DFT results

LaYCu6Ga4Rh4O24 in Fd-3 by DFT-HSE06 -> calculated band gap with spin-orbit coupling 1.17 eV
2H-CuYO2 in P63/mmc, #194, (11-20) facet, against: GaAs by HSE06, as a correction to r²SCAN+rVV10 -> ionisation energy by HSE06 4.77 eV, electron affinity by HSE06 0.80 eV
tetragonal HfY14CaON15 in P4mm, #99 by r²SCAN+rVV10 -> surface energy of the lowest termination of the easiest face 2.44 J/m²
monoclinic ordered Ba1.5Sr0.5C3 in Pm, #6, N substitutional on C (NC) by a hydrogen-like model (on r²SCAN+rVV10's band mass) (remark: a hydrogen-like estimate) -> defect's deepest level, from the nearer band edge 0.08 eV, dopant donor level below the conduction-band bottom 0.08 eV